the reaction cyclo[CH(CH2CH3)CH2CH2CH2CH2]* → cyclo[C(CH2CH3)CH2CH2CH2CH2]* + H* on Al-terminated NiAl(100) / optB88-vdW//rev-vdW-DF2 (remark: not checked against measurements) / ΔE of reaction with adsorbates at infinite separation -0.40 eV
bilayer of α-In2Se3-type In2S3 (fourfold side up) on α-In2Se3-type In2S3 (fourfold side down) midway between AbBcA BaCcB and AbBcA CbAaC stacking, strain: +2% biaxial, stacking order: bottom → top, anions: uppercase / LDA (remark: not checked against measurements) / stacking energy with respect to AbBcA BaCcB 27.35 meV per unit cell / distance from the top atomic plane of the lower layer to the bottom atomic plane of the upper layer 2.879 Å
AsGa, complex of an O-for-As substitution and a Se-for-As substitution, charge +1, spin 1/2, about Cs symmetry, nucleus: Se with 4 Ga at 2.54 to 2.58 Å, part of the defect, 2.58 Å from the atom with the most spin / PBEsol on HSE06 geometries (remark: this charge is never the stable one; the isotropic part lacks core polarization; in a test radical the isotropic part was over 25% off the all-electron value) / A_iso(⁷⁷Se) 68.4 MHz / anisotropic ⁷⁷Se hyperfine coupling constant b (A∥ = a + 2b) 20.0 MHz
α-Al₂O₃ [#167], Cu interstitial defect, spin-polarized, total moment 1 μB at charge state +2 and 0 μB at charge state +1 / HISS / ΔQ in the one-dimensional configuration coordinate diagram (+2/+1) 1.41 amu^½ Å / ΔR_max between charge states +2 and +1 0.13 Å
LiNbO3-type LiO₃Ta, Ce-for-Ta substitution / r²SCAN with HSE06 band edges (remark: less sure for a partly filled d or f shell; the host's gap is unsure; not checked against measurements) / trap level E_t − E_v (+3/+1) 1.03 eV / trap depth E_c − E_t (+3/+1) 4.40 eV / trap level E_t − E_v (+1/-1) 1.13 eV / trap depth E_c − E_t (+1/-1) 4.30 eV / trap level E_t − E_v (-1/-2) 4.34 eV / trap depth E_c − E_t (-1/-2) 1.10 eV
alpha-CaF₂, Cu diffusing interstitially, path: the lowest for long-range travel, charge +2 / GGA-PBEsol (remark: a rival form or path lies close; the supercell may bias an open shell's anisotropy; not checked against measurements) / lowest eigenvalue of the saddle-point elastic dipole tensor relative to the orientation-averaged ground state (positive for lattice expansion) 1.5 eV / middle eigenvalue of ΔP = P_saddle − ⟨P_ground state⟩, with ⟨ ⟩ the average over orientations (positive for lattice expansion) 6.3 eV / largest eigenvalue of ΔP_ij = P_ij(saddle) − ⟨P_ij(ground state)⟩ averaged over orientations (positive for lattice expansion) 10.9 eV
Al [#225], Br–vacancy complex / r²SCAN+rVV10 on rescaled r²SCAN geometries (remark: not checked against measurements; the small cell strains the interstitial, raising its energy) / log10 of the vacancy concentration per host atom required to trap 50% of the Br at 100 °C -48.4 / log10 of the vacancy concentration per host atom required to trap 50% of the Br at 400 °C -27.2 / log10 of the vacancy concentration per host atom required to trap 50% of the Br at 800 °C -17.3
CTa [#225], fluorine atoms randomly occupying carbon lattice sites, concentration 24% on the carbon sublattice, 12.0 per 100 sites overall / GGA-PBEsol (remark: the lattice partly rebuilt itself on relaxing) / minimum F–F nearest-neighbor distance 1.96 Å / shortest F–C distance 2.39 Å / shortest F–Ta distance 1.97 Å / minimum C–C nearest-neighbor distance 2.99 Å / shortest C–Ta distance 2.00 Å / minimum Ta–Ta nearest-neighbor distance 2.68 Å
α-cristobalite SiO₂(101) surface with 4.9 single silanol groups per nm², band of the O-H stretch of weakly hydrogen-bonded OH bonded to Si (one mode per cell) at the reacting site before the step O-HfCl3* + NH3 → O-HfCl2(NH2)* + HCl (earlier: HfCl4 binds at O-H and loses Cl as HCl), in-plane cell area of 1.6 nm² / GGA-PBEsol (remark: not checked against measurements; rough, from few k-points) / in-plane IR intensity per cell (x + y) 450 km/mol
initially bare Ag(100), after adsorbing 0.8 F per nm², reaction HF(g) → F(surface) + 1/2 H2(g), 1.33 nm² cell / rev-vdW-DF2//r²SCAN+rVV10 (remark: r2SCAN+rVV10 missed its lab check) / integral reaction energy at this coverage, averaged from zero coverage 0.05 eV
AlN, complex of a Zr-for-Al substitution and a Zr-for-Al substitution, charge -2, atom: N with 2 Al at 1.78 Å and 2 Zr at 2.10 to 2.26 Å, 2.1 Å from the defect / r²SCAN ΔSCF (remark: such values missed their lab check) / N 1s core-electron binding energy shift (ΔCEBE) relative to the pristine lattice -2.37 eV / initial-state contribution to the N 1s core-level shift relative to the perfect crystal -1.94 eV / final-state contribution to the N 1s core-level shift relative to the perfect crystal -0.43 eV
Ti 2-mer on clean Ge(100) reconstructed p(2×2) with buckled dimers, most stable structure found, including reactions with the surface / rev-vdW-DF2 (remark: the same calculation in r2SCAN+rVV10 missed its lab check; it reacts with the surface, and a lower structure may well be missing) / excess energy per atom relative to the bulk metal 0.06 eV / cohesive energy per atom of the adsorbed cluster, including its bonding to the surface, vs. free atoms (positive = bound) 5.32 eV
bixbyite In₂O₃ [#206], complex of a Ga-for-In substitution and an In vacancy, In sites: CN = 6 to O, d_avg = 2.19 Å, and CN = 6 to O, d_avg = 2.19 Å, M = 0 μB (q = -1), 1 μB (q = -2), metastable at q = -1 / DD-r²SCAN (remark: a lower electronic state was found; one charge is never the lowest (negative U); one vibration describes it poorly; the host also self-traps holes; from an extrapolated curve; such barriers missed their lab check, and real ones can be far lower) / activation barrier for capture of a hole at charge -2, Marcus model 0.08 eV
RuSi [#221], lithium impurity atoms dissolved, chemical-potential range limited by precipitation of the pure elements or by vacancies forming spontaneously, without other compounds as competing phases / PBEsol on r²SCAN geometries (remark: not checked against measurements) / activation energy for interstitial diffusion at equilibrium under Ru-rich conditions, referenced to the most stable site 6.78 eV / activation energy for interstitial diffusion at equilibrium under Si-rich conditions, referenced to the most stable site 5.86 eV
WO₂ClF + HF → WO₂F₂ + HCl (gas-phase protonolysis) / transition-state theory with Eckart tunneling on ωB97M-V//ωB97X-D3(BJ) (remark: this method missed its lab check on rates) / log₁₀ of the rate coefficient in cm³ molecule⁻¹ s⁻¹ at 100 °C in the high-pressure limit -18.0 / log₁₀ of the rate coefficient in cm³ molecule⁻¹ s⁻¹ at 200 °C in the high-pressure limit -17.1 / log₁₀ of the rate coefficient in cm³ molecule⁻¹ s⁻¹ at 300 °C in the high-pressure limit -16.5 / log₁₀ of the rate coefficient in cm³ molecule⁻¹ s⁻¹ at 400 °C in the high-pressure limit -16.0
antipolar orthorhombic (Pbca) HfO2 with Y on 6.25% of the cation sites and compensating vacancies on 1.56% of the O sites, clamped to the polar phase's (001) plane at +2% biaxial strain, in its own lowest orientation, one quasi-random Hf30Y2O63 cell / r²SCAN+rVV10 (remark: not checked against measurements) / energy difference from the polar Pca2_1 film, E − E_film(Pca2_1) -23.9 meV per formula unit
tetragonal O₃PbTi [#99], Co interstitial defect / r²SCAN with HSE06 band edges (remark: a lower state may be missing; less sure for a partly filled d or f shell; the host's gap is unsure) / trap level E_t − E_v (+1/0) 2.67 eV / trap depth E_c − E_t (+1/0) 0.39 eV
β-Ga₂O₃ [#12], complex of a Zn-for-Ga substitution and a H interstitial defect, Ga sublattice position coordinated by 4 O atoms, mean separation 1.84 Å, total spin magnetization 1 μB (charge state +1), 0 μB (charge state 0) / DD-r²SCAN (remark: such values missed their lab check) / vertical transition energy for radiative electron capture, initial charge state +1 2.69 eV / optical ionization energy (vertical) for electron detrapping from charge 0 5.31 eV
β-Si₃N₄(0001) with surface densities of 6.0 nm⁻² for NH₂ and 6.0 nm⁻² for NH, band of the Si-N stretch of NH2 bonded to Si (mixed with the motion of the slab's own bonds; the higher in wavenumber of 2 such; 2 modes per cell) at the reacting site after the step Ru(chd)(CO)3 → Ru(chd)(CO)2* + CO (chd = 1,3-cyclohexadiene), in-plane cell area of 1.5 nm² / r²SCAN+rVV10 (remark: such values missed their lab check in r2SCAN+rVV10; the product may have lower forms) / lowest harmonic frequency in the band 858 1/cm / maximum harmonic wavenumber among the band's modes 868 1/cm
sinoite (N₂OSi₂), complex of a B-for-Si substitution and a P-for-Si substitution, global-minimum configuration found for each charge state / r²SCAN (remark: the supercell may bias an open shell's anisotropy; not checked against measurements) / linear strain dependence of the formation energy under in-plane biaxial tension on (001), defect charge +1, Fermi level pinned at the valence band edge 272 meV/% / formation energy change per unit tensile strain under [100] uniaxial stress, q = +1, E_F at the valence band maximum 121 meV/%
second transition state in the aqueous oxidation of the Si-C bond of Si(OSiH3)(OH)2-CH3 (a cluster model of a low-k organosilicate) by peracetic acid, 3 further explicit waters, etchant at 1 mol/L, multistep oxidation; at this point: C-O forms, Si-C breaks, O-O breaks and 3 H transfers / ωB97M-V/SMD//B3LYP-D4 (remark: probably too high, as this functional overestimates saddles with a long O-O bond) / bond order (Wiberg) of the Si–C linkage to the departing fragment 0.49 / central Si atomic charge (IAO) 1.83 e / leaving-carbon IAO charge -0.76 e
reaction dmap* → CH3N(CH2)CH2CH(CH3)O* + H* on Al/Cu-terminated θ-CuAl2(101), dmap: 1-dimethylamino-2-propoxide / optB88-vdW//rev-vdW-DF2 (remark: not checked against measurements; the surface itself rearranges) / ΔE of reaction with adsorbates at infinite separation 0.52 eV
reaction Rh(EtCp)(chd)* → Rh(chd)* + (EtCp)* on Rh(211) precovered with 7.3 CO per nm², 1.78 nm² cell, chd: 1,3-cyclohexadiene / rev-vdW-DF2 (remark: the barrier may be far too high, as the path may not begin at the reactant's lowest pose; a lower path may have been missed) / breaking Rh-C bond distance at the TS 3.32 Å / modulus of the imaginary harmonic frequency of the transition structure on a rigid slab 56 1/cm / net Bader charge of the adsorbate at the transition state 0.60 e / ΔZPE‡ (forward) -0.04 eV
amorphous In-Ga-Zn-O (In:Ga:Zn = 2:1:2), O atom (bonded to 3 In and 1 Zn at 2.07 to 2.20 Å), quenched structure 5, no defects / r²SCAN with semicore states (remark: such values missed their lab check; a learned potential made the glass) / ¹⁷O C_Q -2.90 MHz